formula  space group  case  functional  remark  d_min(Er–O), q = +1 [Å]  Er dopant offset from the lattice site at q = +1 [Å]
tetragonal BaTiO3  P4mm  Er on Ba's site  r²SCAN  the perfect host is probably unstable at 0 K  2.25  0.60